First-principles data

We ran MACE-MPA-0 (machine-learned potential) on Ba₂ZrSnO₆ (P4/mmm, #123) and found that its elastic modulus C44 is 77.29 GPa, its ν_VRH is 0.255, its polycrystalline P-wave velocity is 6.251 km/s, its transverse elastic wave velocity in the polycrystal is 3.583 km/s and its Debye temperature from elastic constants is 480.0 K.

When CuAuBrI (Pmm2) is calculated with GGA-PBEsol, the atomic volume is 27 Å³/atom.

When Hf3ZrO8 (P-4m2) (+2% biaxial strain in the (100) plane, other dimensions held) is calculated with PET-MAD-S 1.6 (machine-learned potential), the strain-induced change in total energy is 11.19 meV atom⁻¹ and the mean in-plane stress σ_∥ (positive = tensile) is 7.422 GPa.

We ran GGA-PBEsol on BaTiO₂S (Pmm2, #25) (-1.6% biaxial strain in the (010) plane) and found that its strain-induced change in total energy is 5.716 meV atom⁻¹ and its mean in-plane stress σ_∥ (positive = tensile) is -3.346 GPa.

We ran GGA-PBEsol on zinc-blende SiGe (F4̄3m, #216) and found that its B_0 is 82 GPa.

When potassium cadmium trifluoride (Pm3̄m, #221) (on the lattice of KZnF3) is calculated with r2SCAN+D4, the average electron effective mass is 0.47 m_e.

When Zr8Al2C3N3 (P-3m1) is calculated with GGA-PBEsol, the formation energy is -1.3 eV/atom.

When EuSc₂Se₄ (Pnma, #62) is calculated with PBE+U, the formation energy is -2.1 eV/atom.